According to DFT-r2SCAN, IrO₂ (No. 136) (rutile-type, [001] shear of (010) planes, otherwise stress-free) (remark: run without spin, though a magnetic state lies lower at the highest stress) has a volume strain εV under 42% applied shear strain of -1.0 %. At the DFT-r2SCAN level, VN (No. 225) (tensile loading in the [111] direction, uniaxial stress state) (remark: in r2SCAN the structure is unstable, or nearly so, even before it's strained) shows a dilatation at 15% applied strain in tension of 4.6 %, a dilatation at 17.5% applied strain in tension of 5.6 %, a dilatation at 20% applied strain in tension of 6.7 %, a dilatation at 22.5% applied strain in tension of 7.9 %, a dilatation at 25% applied strain in tension of 9.1 % and a dilatation at 27.5% applied strain in tension of 10.3 %. According to DFT-r2SCAN, PtAl2 (Fm-3m) (fluorite-type structure, in shear on (110) along [1-10], other stresses relaxed) (remark: past the first instability in r2SCAN) has a volume strain εV under 14% applied shear strain of 0.0 %, a volume strain εV under 17.5% applied shear strain of -0.1 %, a volume strain εV under 21% applied shear strain of -0.2 %, a volume strain εV under 24.5% applied shear strain of -0.2 %, a volume strain εV under 28% applied shear strain of -0.3 % and a volume strain εV under 31.5% applied shear strain of -0.2 %. At the DFT-r2SCAN level, ZnTe (F-43m) (in tension along [110], other stresses relaxed) shows a dilatation at 30% applied strain in tension of 5.9 % and a dilatation at 32.5% applied strain in tension of 5.7 %. At the DFT-r2SCAN level, CoAl (No. 221) (under (112)[1̄1̄1] shear, all other stress components relaxed) shows a volume strain εV under 1.4% applied shear strain of 0.0 %, a volume strain εV under 3.5% applied shear strain of 0.1 %, a volume strain εV under 7% applied shear strain of 0.3 %, a volume strain εV under 10.5% applied shear strain of 0.6 %, a volume strain εV under 14% applied shear strain of 1.0 % and a volume strain εV under 17.5% applied shear strain of 1.3 %. At the DFT-r2SCAN level, TaAl₃ (No. 139) (D022 structure, shear on the (110) plane in the [11̄0] direction, remaining stresses relaxed to zero) (remark: past the first instability in r2SCAN) shows a volume strain εV under 17.5% applied shear strain of 0.8 %, a volume strain εV under 18.8% applied shear strain of 0.9 %, a volume strain εV under 21% applied shear strain of 1.2 % and a volume strain εV under 24.5% applied shear strain of 1.5 %. At the DFT-r2SCAN level, Pd2Al3 (P-3m1) (D513 structure, in tension along [2-1-10], other stresses relaxed) shows a dilatation at 1% applied strain in tension of 0.5 %, a dilatation at 2.5% applied strain in tension of 1.2 %, a dilatation at 5% applied strain in tension of 2.6 %, a dilatation at 7.5% applied strain in tension of 4.0 %, a dilatation at 10% applied strain in tension of 5.7 % and a dilatation at 12.5% applied strain in tension of 7.2 %. At the DFT-r2SCAN level, TiAl (No. 123) (L1_0 structure, equibiaxial tension in the (110) plane, stress-free along the normal) shows a volume strain εV at 0.8% in-plane biaxial strain of 1.1 %, a volume strain εV at 2% in-plane biaxial strain of 2.7 % and a volume strain εV at 4% in-plane biaxial strain of 5.6 %. At the DFT-PBEsol level, Ni₃Al (No. 221) (L1₂ structure, shear on (111) along [112̄], all other stresses relaxed) shows a volume strain εV under 1.4% applied shear strain of 0.0 %, a volume strain εV under 3.5% applied shear strain of 0.0 %, a volume strain εV under 7% applied shear strain of 0.1 % and a volume strain εV under 10.5% applied shear strain of 0.1 %. At the DFT-r2SCAN level, CuI (No. 216) (under (111)[11̄0] shear, all other stress components relaxed) shows a volume strain εV under 42% applied shear strain of -4.2 % and a volume strain εV under 43.8% applied shear strain of -4.5 %. At the DFT-r2SCAN level, an ordered alloy with Zr on 1 of 16 Cu sites in Cu (Fm-3m) (neutral Cu15Zr cell of symmetry Fmmm, in tension along [110], other stresses relaxed) shows a dilatation at 1% applied strain in tension of 0.4 %, a dilatation at 2.5% applied strain in tension of 0.7 %, a dilatation at 3.8% applied strain in tension of 0.9 %, a dilatation at 4.4% applied strain in tension of 1.0 %, a dilatation at 5% applied strain in tension of 1.1 % and a dilatation at 6.2% applied strain in tension of 1.1 %. According to DFT-r2SCAN, Rh (No. 225) (stretched along [111] with all other stress components relaxed to a constant 4 GPa hydrostatic pressure, stress and strain in excess of their hydrostatic values) (remark: run without spin, though a magnetic state lies lower at the highest stress) has a dilatation at 1% applied strain in tension of 0.6 %, a dilatation at 2.5% applied strain in tension of 1.5 %, a dilatation at 5% applied strain in tension of 3.1 % and a dilatation at 7.5% applied strain in tension of 4.7 %.